We ran PBEsol on HSE06 geometries on the point defect Co_Al in α-Al₂O₃ [R-3c] (charge -1, spin 3/2, about C3 symmetry, nucleus: Al with 6 O at 1.89 to 1.93 Å, 2.7 Å from the atom with the most spin) and found that its quadrupole coupling eQVzz/h of ²⁷Al is 1.23 MHz and its net spin on the atom (in its Voronoi cell) is 0.000 electrons.
When Be_Al–Li_Al in wurtzite AlN (charge -1, spin 1, about C1 symmetry, nucleus: Al with 4 N at 1.87 to 1.91 Å, 4.64 Å from the atom with the most spin) is calculated with HSE06 hybrid DFT, the quadrupole coupling eQVzz/h of ²⁷Al is 5.03 MHz, the field-gradient asymmetry η is 0.43, the net spin on the atom (in its Voronoi cell) is -0.003 electrons, the net s spin on the atom (in its PAW sphere) is -0.003 electrons, the net p spin on the atom (in its PAW sphere) is -0.005 electrons and the net d spin on the atom (in its PAW sphere) is 0.003 electrons.